{"compound": "RuNbZr", "space_group": "I4mm, tetragonal", "method": "r²SCAN+SOC", "formation energy per atom [eV per atom]": -0.37}
{"compound": "Zn2IrSr", "space_group": "R3m, rhombohedral", "method": "SevenNet-l3i5 (machine-learned potential)", "formation energy per atom [eV per atom]": -0.37}